Calculated properties

Q: What does r2SCAN give for Ba<sub>4</sub>Ir<sub>2</sub>AlGa (space group Pm)?
A: The density is 5.705 g cm⁻³, the nearest-neighbor distance averaged over all atoms is 2.937 Å, the average distance between Al and its 3 nearest neighbours is 2.524 Å and the average distance between Ga and its 3 nearest neighbours is 2.550 Å.